Computed values

crystal & symmetry & system & method & remark & result \\
\hline
RbNa$_4$I$_5$(010) slab & C2/m & 4.6 Å film & DFT (LDA) & - & ionisation energy 5.70 eV \\
K$_2$TaSnO$_6$ & Fm$\bar{3}$m & antimony on the tin site, 1 in 4 & DFT (PBEsol) & - & substitution energy -1.01 eV \\
SrCu$_3$(11$\bar{2}$0) slab & R$\bar{3}$m & 6.2 Å film & TASK & - & computed bandgap 0.00 eV \\
SrPF & Cmcm & - & PET-MAD-S 1.6 (machine-learned potential) & - & cell volume per atom 19.2 A^3/atom \\
Al2Se3 & Imm2 & (110) surface, 14.5 Å film & hybrid DFT (HSE06) & - & specific surface energy 0.39 J m-2 \\
CdZnSeTe & I2$_1$2$_1$2$_1$ & antimony on the zinc site, 1 in 8 & DFT (PBEsol) & - & substitution energy 2.54 eV \\
Ti$_3$InAl$_4$N$_8$ & P3m1 & - & DFT (r2SCAN) & - & total magnetic moment per atom 0.19 μB per atom \\
Bi$_2$O$_2$Se(100) slab & C2/c & 4.1 Å film & vdW-DF2 & - & conduction band minimum below the vacuum level 2.89 eV \\
GaB$_4$As$_3$PSb & P1 & - & PET-OMAD-S (machine-learned potential) & - & bulk elastic modulus 116 GPa \\
Fe3Co2Ni7 & C2 & - & BEEF-vdW & - & electronic density of states near the Fermi level (within about 0.4 eV) 0.795 states/eV per atom; spin polarization near the Fermi level -57.19 %; highest spin moment of any atom 2.776 μ_B \\
PdAuSn$_6$Sb$_2$(100) slab & C2 & 5.8 Å film & DFT (PBEsol) & doubtful: the cells may differ in a second way, such as a distortion that only some of them made, so their differences needn't come from the stated change & WF 3.94 eV \\
CsVN$_2$ & Fd$\bar{3}$m & - & hybrid DFT (HSE06) & - & ΔH$_f$ -0.84 eV atom⁻¹ \\
TaAu$_2$Cu & P4/mmm & - & DFT (r2SCAN) & - & a-axis lattice constant 2.933 angstrom; length of lattice vector c 7.391 angstrom \\
Hf$_3$TiMn$_3$Ir & Pmmm & - & DFT (PBEsol) & - & ΔH$_f$ -0.38 eV atom⁻¹ \\
AcZnAsO & P4/nmm & - & DFT (r2SCAN) & - & effective mass of electrons 0.22 m_0 \\
TiGeTe$_4$ & Cmc2$_1$ & - & r²SCAN+D3(BJ) & - & computed bandgap 0.33 eV \\